Simulation summary

Within r2SCAN, thortveitite-type Ca2As2O7 [C2/m] is found to have a theoretical density of 3.59 g cm⁻³ and an E_coh per atom of 4.98 eV/atom. Within r2SCAN, InAl3N4(010) [No. 31] is found to have a specific surface energy of 1.97 J m-2. MnNi3Si8 [No. 221] was studied in r2SCAN, where its calculated electronic band gap equals 0.00 eV. YGe2VTe6 [No. 43] was studied in r2SCAN, where its calculated electronic band gap equals 0.00 eV. The (116) surface of V2Re [I4/mmm] was studied in r2SCAN, where its work function equals 4.05 eV. Within r2SCAN, the (20-23) surface of YThCu6Be4 [P6/mmm] is found to have a specific surface energy of 1.74 J m-2. TiSnB2O3N2 [No. 149] was studied in r2SCAN, where its magnetization M equals 0.00 μB/atom. Within r2SCAN+rVV10, Sr3Th6Sn2Bi3Sb4 [No. 157] is found to have a bulk modulus of 58 GPa.